Computed values

At the optB88-vdW level, Ba2N2C2S2ICl in Pm shows an excess enthalpy over a mechanical mixture of P21/m BaNCSCl and P21/m BaNCSI of 21.72 meV/atom.